{"compound": "InGaZnO4 (amorphous)", "system": "In atom (bonded to 5 O and 1 H; to 5 O without the defect; 1.97 Å from the defect) at interstitial H (charge -1; as H on metal; nearest metals In at 1.9 Å, In at 2.0 Å, Zn at 3.3 Å, Zn at 3.3 Å and Ga at 3.3 Å)", "method": "LAK on r²SCAN geometries", "remark": "such values missed their lab check, which had only other elements; a learned potential made the glass; usually not the lowest form at this charge", "¹¹⁵In quadrupole coupling C_Q (eQV_zz/h) [MHz]": 192}